First-principles data

Formula & Symmetry & Case & Theory & Result \\
\hline
VSeTe & P-3m1, no. 164 & two-dimensional (2D) nanosheet, 4-layer slab & PBE+D3(BJ) & nearest-neighbor distance averaged over all atoms 2.549 Å; thickness excluding van der Waals radii 22.57 Å; mean spacing of neighbouring layers 6.372 Å \\
WMoSi4 & Cmme & (110) surface, 5.9 Å film & DFT (PBEsol) & nearest-neighbor distance averaged over all atoms 2.426 Å; film thickness (nucleus to nucleus) 5.364 Å; minimum nearest-neighbour distance 2.335 Å \\
YNbO4 & P2/c, no. 13 & (001) slab, 7.9 Å thick film & DFT (PBEsol) & nearest-neighbor distance averaged over all atoms 1.933 Å; film thickness (nucleus to nucleus) 7.203 Å; minimum nearest-neighbour distance 1.832 Å \\
AlBN2 & - & (11-20) film, about 7 Å thick (on the ordered crystal's own axes), with In for the outermost Al & DFT (PBEsol) & nearest-neighbor distance averaged over all atoms 1.615 Å; thickness excluding van der Waals radii 6.469 Å; substituent–host nearest-neighbor distance in the film 2.082 Å \\
wurtzite CdTe & - & (10-10) slab, 15.7 Å thick film & DFT-LDA & nearest-neighbor distance averaged over all atoms 2.750 Å; film thickness (nucleus to nucleus) 13.60 Å; minimum nearest-neighbour distance 2.677 Å \\
ordered Sb2Se1.5Te1.5 & C2/m, no. 12 & (010) slab, 4.1 Å thick film & DFT (PBEsol) & nearest-neighbor distance averaged over all atoms 2.642 Å; film thickness (nucleus to nucleus) 4.376 Å; minimum nearest-neighbour distance 2.549 Å \\
zinc-blende BP & F-43m, no. 216 & (110) slab, 6.4 Å thick film & DFT-LDA & nearest-neighbor distance averaged over all atoms 1.892 Å; film thickness (nucleus to nucleus) 5.026 Å; minimum nearest-neighbour distance 1.871 Å \\
akimotoite (MgSiO3) & R-3 & (11-20) surface, 4.7 Å film & DFT-LDA & nearest-neighbor distance averaged over all atoms 1.747 Å; film thickness (nucleus to nucleus) 4.153 Å; minimum nearest-neighbour distance 1.654 Å \\
RbTlTe & Pnma, no. 62 & (010) slab, 10.2 Å thick film & DFT (PBEsol) & nearest-neighbor distance averaged over all atoms 3.240 Å; film thickness (nucleus to nucleus) 7.859 Å; minimum nearest-neighbour distance 3.016 Å \\
TiSSe & R3m, no. 160 & two-dimensional (2D) nanosheet, 5-layer slab & PBE+D3(BJ) & nearest-neighbor distance averaged over all atoms 2.471 Å; thickness excluding van der Waals radii 27.42 Å; mean spacing of neighbouring layers 6.072 Å \\
Hf5ZrN6 & C2/m & (100) surface, 4.8 Å film & DFT (PBE) & nearest-neighbor distance averaged over all atoms 2.168 Å; film thickness (nucleus to nucleus) 3.142 Å; minimum nearest-neighbour distance 2.135 Å \\
MgZn2S3 & - & film with its surfaces parallel to the (010) planes, thickness ≈ 12 Å, indexed as {110} in the underlying cubic cell, Te substituted for the outermost S & DFT-LDA & nearest-neighbor distance averaged over all atoms 2.342 Å; thickness excluding van der Waals radii 10.83 Å; substituent–host nearest-neighbor distance in the film 2.505 Å \\
hcp Co & P63/mmc & (0001) surface, 6.0 Å film & DFT (PBE) & nearest-neighbor distance averaged over all atoms 2.453 Å; film thickness (nucleus to nucleus) 3.970 Å; minimum nearest-neighbour distance 2.453 Å \\
Ni2GaAs & Pmn21, no. 31 & (100) slab, 3.4 Å thick film & DFT (PBEsol) & nearest-neighbor distance averaged over all atoms 2.330 Å; film thickness (nucleus to nucleus) 2.597 Å; minimum nearest-neighbour distance 2.313 Å \\
NiFe & R-3m & (10-10) surface, 5.0 Å film & DFT (PBEsol) & nearest-neighbor distance averaged over all atoms 2.414 Å; film thickness (nucleus to nucleus) 4.149 Å; minimum nearest-neighbour distance 2.391 Å \\
L10 MnGa & P4/mmm & (110) surface, 7.7 Å film & DFT (PBE) & nearest-neighbor distance averaged over all atoms 2.626 Å; film thickness (nucleus to nucleus) 6.102 Å; minimum nearest-neighbour distance 2.595 Å \\